Crystal  Case  Method  Remark  C_Q (e²qQ/h) of ⁷¹Ga [MHz]
amorphous GaZnO_x (Ga/Zn = 2/1)  Ga atom (bonded to 4 O; 3.84 Å from the defect) at interstitial H (charge -1; as a hydroxyl; nearest metals Ga at 2.4 Å, Ga at 2.6 Å, Ga at 2.9 Å, Zn at 3.0 Å and Ga at 3.1 Å)  LAK on r²SCAN geometries  such values missed their lab check; a learned potential made the glass; metals trap two of the electrons  24.7
a-Ga2O3  Ga atom (bonded to 4 O; 3.50 Å from the defect) at interstitial H (charge -1; as H on metal; nearest metals Ga at 1.5 Å, Ga at 2.5 Å, Ga at 2.8 Å, Ga at 3.2 Å and Ga at 3.4 Å)  LAK on r²SCAN geometries  such values missed their lab check; a learned potential made the glass; usually not the lowest form at this charge  12.6